DFT results

* K2LiTiAs2 (Ibam): r2SCAN+rVV10 electron mass (along c) 0.52 m_e